r2SCAN gives Pd2Ag4Au3 [C2/m] a closest Ag–Ag contact distance of 2.85 Å and a shortest Pd–Au distance of 2.85 Å.
r2SCAN gives AsInPt₆ [No. 123] a shortest Pt–As distance of 2.79 Å, a closest Pt–Pt contact distance of 2.79 Å and a shortest Pt–In distance of 2.83 Å.
r2SCAN predicts that AmO₈RbW₂ [No. 15] has a shortest W–O distance of 1.78 Å, a shortest Am–O distance of 2.36 Å and a shortest Rb–O distance of 2.92 Å.
r2SCAN gives IrRh₆V [No. 123] a closest Rh–Rh contact distance of 2.65 Å, a shortest V–Rh distance of 2.67 Å and a shortest Rh–Ir distance of 2.68 Å.
r2SCAN predicts that MgRh3Zn2 [P4/mmm] has a shortest Rh–Zn distance of 2.58 Å and a shortest Mg–Rh distance of 2.67 Å.
r2SCAN+rVV10 predicts that AgCl₆TcTl [No. 163] has a shortest Tc–Cl distance of 2.36 Å, a shortest Ag–Cl distance of 2.73 Å and a shortest Tl–Cl distance of 3.10 Å.
r2SCAN+rVV10 predicts that C₃₅H₃₀BrFN₄O₄ [No. 1] has a shortest C–Br distance of 1.89 Å.
r2SCAN gives Rb₅(HF₂)F₄·2H₂O [No. 56] a shortest O–H distance of 0.99 Å, a shortest H–F distance of 1.14 Å and a shortest Rb–F distance of 2.73 Å.
r2SCAN gives CaGe₂MnNi [No. 119] a shortest Mn–Ge distance of 2.45 Å, a shortest Ni–Ge distance of 2.45 Å and a shortest Ca–Ge distance of 3.12 Å.
r2SCAN gives NaGaO2 [R-3m] a shortest Ga–O distance of 2.02 Å and a shortest Na–O distance of 2.35 Å.
r2SCAN predicts that GdPtGe [Pnma] has a shortest Pt–Ge distance of 2.56 Å and a shortest Gd–Pt distance of 3.02 Å.
r2SCAN predicts that Co₂InY₆ [No. 71] has a closest Co–Co contact distance of 2.16 Å, a shortest Y–Co distance of 2.83 Å and a shortest Y–In distance of 3.08 Å.